Calculated properties

At the TASK level, Ga on the As sublattice near the interface of an In<sub>0.5</sub>Ga<sub>0.5</sub>As film pseudomorphic to InP(001) (6.7 Å into the In0.5Ga0.5As from interface 1, at a site bonded to 2 Ga + 2 In) (remark: one site in one model; the same calculation in HSE06 missed its lab check) shows a 0/-1 CTL relative to the In<sub>0.5</sub>Ga<sub>0.5</sub>As VBM of 0.34 eV and a -1/-2 CTL relative to the In<sub>0.5</sub>Ga<sub>0.5</sub>As VBM of 0.74 eV.
At the DFT-r2SCAN level, Ga_As near the Al<sub>2</sub>O<sub>3</sub>/cation-terminated In<sub>0.5</sub>Ga<sub>0.5</sub>As(001) interface (0.7 Å into the In0.5Ga0.5As from interface 2, the lower cation-terminated (001) face of In0.5Ga0.5As against Al2O3, at a site bonded to 2 Ga + 2 In) (remark: one site in one model; one charge is only metastable; includes a wider rearrangement of the stack; not converged with the cell's size; its depth differs with its charge; the same calculation in HSE06 missed its lab check) shows a 0/-1 CTL relative to the In<sub>0.5</sub>Ga<sub>0.5</sub>As VBM of 0.81 eV and a 0/-2 CTL relative to the In<sub>0.5</sub>Ga<sub>0.5</sub>As VBM of 0.68 eV.